Simulation summary

crystal, space group, functional, atomic volume [Å³ per atom]
H4PbAsCl3, R3, SCAN+rVV10, 20